Calculated properties

diamond-cubic Ge [Fd-3m], Se on Ge's site, charge +1, 1 unpaired electron
functional: DFT (r2SCAN)
remark: sensitive to a small gap between the defect's levels
stretching force constant between Se and Ge (the nearest Ge): 2.6 eV/Å²
stretching force constant between Se and Ge (the 2nd to 4th nearest Ge): 1.7 eV/Å²